Computed values

Task: estimate the r2SCAN result for Y2Pt9Cu intermetallic in P4/mmm, #123.
Answer: optical reflectivity R at 450 nm 62 %, optical reflectivity R at 550 nm 60 %, optical reflectivity R at 633 nm 52 % and optical reflectivity R at 650 nm 50 %

Q: What does r2SCAN give for the yttrium iridium germanide YIr2Ge2 in I4/mmm, #139?
A: The optical reflectivity R at 450 nm is 44 %, the optical reflectivity R at 550 nm is 43 %, the optical reflectivity R at 633 nm is 48 % and the optical reflectivity R at 650 nm is 49 %.

Task: estimate the r2SCAN result for Mg3Ni6Ga2 intermetallic in Im-3m, #229.
Answer: optical reflectivity R at 450 nm 59 %, optical reflectivity R at 550 nm 59 %, optical reflectivity R at 633 nm 61 % and optical reflectivity R at 650 nm 63 %

Q: What does r2SCAN give for Li2RhH4 in I4/mmm?
A: The optical reflectivity R at 450 nm is 50 %, the optical reflectivity R at 550 nm is 53 %, the optical reflectivity R at 633 nm is 39 % and the optical reflectivity R at 650 nm is 35 %.

Task: estimate the r2SCAN result for the magnesium zirconium germanide MgZrGe in Pnma, #62.
Answer: optical reflectivity R at 450 nm 48 %, optical reflectivity R at 550 nm 47 %, optical reflectivity R at 633 nm 48 % and optical reflectivity R at 650 nm 49 %

Q: What does r2SCAN give for Ti5Nb2Mo5 intermetallic in C2/m, #12?
A: The optical reflectivity R at 450 nm is 55 %, the optical reflectivity R at 550 nm is 56 %, the optical reflectivity R at 633 nm is 60 % and the optical reflectivity R at 650 nm is 61 %.

Task: estimate the r2SCAN result for Al2Cu2MgPd2Zr in P-4m2, #115.
Answer: optical reflectivity R at 450 nm 43 %, optical reflectivity R at 550 nm 48 %, optical reflectivity R at 633 nm 55 % and optical reflectivity R at 650 nm 55 %

Task: estimate the r2SCAN result for Mg8Ir2Au intermetallic in C2/m, #12.
Answer: optical reflectivity R at 450 nm 58 %, optical reflectivity R at 550 nm 57 %, optical reflectivity R at 633 nm 61 % and optical reflectivity R at 650 nm 62 %

Task: estimate the r2SCAN result for Ca2Pd3AgSb4 in P-4m2.
Answer: optical reflectivity R at 450 nm 37 %, optical reflectivity R at 550 nm 27 %, optical reflectivity R at 633 nm 53 % and optical reflectivity R at 650 nm 56 %

Task: estimate the r2SCAN result for the platinum zinc germanide Pt6Zn5Ge in Immm, #71.
Answer: optical reflectivity R at 450 nm 45 %, optical reflectivity R at 550 nm 54 %, optical reflectivity R at 633 nm 62 % and optical reflectivity R at 650 nm 64 %

Task: estimate the r2SCAN result for Mg3Au4In in P4/mmm.
Answer: optical reflectivity R at 450 nm 85 %, optical reflectivity R at 550 nm 86 %, optical reflectivity R at 633 nm 85 % and optical reflectivity R at 650 nm 84 %

Task: estimate the r2SCAN result for Mg8CuGa2 in C2/m.
Answer: optical reflectivity R at 450 nm 80 %, optical reflectivity R at 550 nm 77 %, optical reflectivity R at 633 nm 75 % and optical reflectivity R at 650 nm 75 %

Task: estimate the r2SCAN result for Ba5Pd2Ag intermetallic in I4/mcm, #140.
Answer: optical reflectivity R at 450 nm 37 %, optical reflectivity R at 550 nm 52 %, optical reflectivity R at 633 nm 59 % and optical reflectivity R at 650 nm 59 %

Task: estimate the r2SCAN result for CaAgAu4 intermetallic in F-43m, #216.
Answer: optical reflectivity R at 450 nm 61 %, optical reflectivity R at 550 nm 54 %, optical reflectivity R at 633 nm 62 % and optical reflectivity R at 650 nm 65 %

Task: estimate the r2SCAN result for Ca2CuAu2 intermetallic in Immm, #71.
Answer: optical reflectivity R at 450 nm 48 %, optical reflectivity R at 550 nm 64 %, optical reflectivity R at 633 nm 71 % and optical reflectivity R at 650 nm 72 %

Task: estimate the r2SCAN result for Sr3Zn7Al2 intermetallic in R-3m, #166.
Answer: optical reflectivity R at 450 nm 64 %, optical reflectivity R at 550 nm 64 %, optical reflectivity R at 633 nm 69 % and optical reflectivity R at 650 nm 70 %

Task: estimate the r2SCAN result for AcIr3Ge2 in P6/mmm.
Answer: optical reflectivity R at 450 nm 42 %, optical reflectivity R at 550 nm 60 %, optical reflectivity R at 633 nm 63 % and optical reflectivity R at 650 nm 64 %

Q: What does r2SCAN give for Pd4Zn intermetallic in Fdd2, #43?
A: The optical reflectivity R at 450 nm is 58 %, the optical reflectivity R at 550 nm is 62 %, the optical reflectivity R at 633 nm is 62 % and the optical reflectivity R at 650 nm is 62 %.

Q: What does r2SCAN give for CaMg2Cu4 in I4/mmm?
A: The optical reflectivity R at 450 nm is 61 %, the optical reflectivity R at 550 nm is 76 %, the optical reflectivity R at 633 nm is 81 % and the optical reflectivity R at 650 nm is 82 %.

Task: estimate the r2SCAN result for Sc5PdPt4 in P4/mmm.
Answer: optical reflectivity R at 450 nm 15 %, optical reflectivity R at 550 nm 54 %, optical reflectivity R at 633 nm 59 % and optical reflectivity R at 650 nm 62 %

Task: estimate the r2SCAN result for LaY4 intermetallic in I4/m, #87.
Answer: optical reflectivity R at 450 nm 54 %, optical reflectivity R at 550 nm 58 %, optical reflectivity R at 633 nm 58 % and optical reflectivity R at 650 nm 59 %

Q: What does r2SCAN give for Sc2Pd5Au5 intermetallic in C2/m, #12?
A: The optical reflectivity R at 450 nm is 56 %, the optical reflectivity R at 550 nm is 54 %, the optical reflectivity R at 633 nm is 55 % and the optical reflectivity R at 650 nm is 55 %.

Q: What does r2SCAN give for the lanthanum cobalt boride LaCo2B6 in Immm, #71?
A: The optical reflectivity R at 450 nm is 39 %, the optical reflectivity R at 550 nm is 45 %, the optical reflectivity R at 633 nm is 50 % and the optical reflectivity R at 650 nm is 51 %.

Q: What does r2SCAN+rVV10 give for La5TeS4 in Immm?
A: The optical reflectivity R at 450 nm is 19 %, the optical reflectivity R at 550 nm is 18 %, the optical reflectivity R at 633 nm is 51 % and the optical reflectivity R at 650 nm is 57 %.